Computed values

compound	case	theory	remark	reactant adsorption energy (negative if bound) [eV]	ΔE (separated reactants → product) [eV]
dimerized Si(100)-(2×1) with one terminal Si-F bond per dimer atom	etch step F2(g) → F (on a further Si) + F (on a further Si and its neighbour Si), with the surface's Si-Si parted (the first reaction of F2 near the C-Si dimer bond of (*Si)2(*SiF)CF; C in place of the reacting Si atom), lateral cell size: 1.18 nm²	r2SCAN+rVV10	not checked against measurements	-0.25	-6.09